formula; symmetry; system; functional; PL band width W(300 K) for hole capture by the 0 state [eV]
ordered Ga1.5Al0.5O3; P-1, No. 2; Ce atom occupying a Ga lattice site (Ce_{Ga}), 2i position, fractional coordinates 0.08, 0.32, 0.19; r²SCAN with HSE06 band edges; 0.63